First-principles data

## Na2PbF6 (P4_2/mnm, no. 136)
r2SCAN+rVV10 results
density ρ: 4.65 g/cm³
E_compound − E_competing phases: -37 meV per atom
atomisation energy per atom: 3.77 eV per atom

## Rb3Cu3As2 (I-43m, no. 217)
r2SCAN+rVV10 results
density ρ: 4.59 g/cm³
E_compound − E_competing phases: 184 meV per atom
atomisation energy per atom: 2.79 eV per atom

## CsLaPt4 (P3m1, no. 156)
r2SCAN+rVV10 results
density ρ: 9.34 g/cm³
E_compound − E_competing phases: 80 meV per atom
atomisation energy per atom: 5.58 eV per atom
density of states at the Fermi energy: 0.73 per eV per atom

## MgIr2Se4 (Fd-3m)
DFT-r2SCAN results
density ρ: 7.97 g/cm³
E_compound − E_competing phases: 50 meV per atom
atomisation energy per atom: 4.36 eV per atom

## CuBeBr3 (P222_1, no. 17)
r2SCAN+rVV10 results
density ρ: 4.31 g/cm³
E_compound − E_competing phases: 23 meV per atom
atomisation energy per atom: 3.29 eV per atom

## CuGeI3 (P3m1, no. 156)
r2SCAN+rVV10 results
density ρ: 5.36 g/cm³
E_compound − E_competing phases: 35 meV per atom
atomisation energy per atom: 2.74 eV per atom

## tetragonal YbC2
r2SCAN+rVV10 results
density ρ: 7.95 g/cm³
E_compound − E_competing phases: 10 meV per atom
atomisation energy per atom: 6.20 eV per atom
density of states at the Fermi energy: 0.89 per eV per atom
experiment: density = 8.097 g/cm³ (X-ray)

## K2Na5O2Br3 (I4/mmm, no. 139)
DFT-PBEsol results
density ρ: 2.87 g/cm³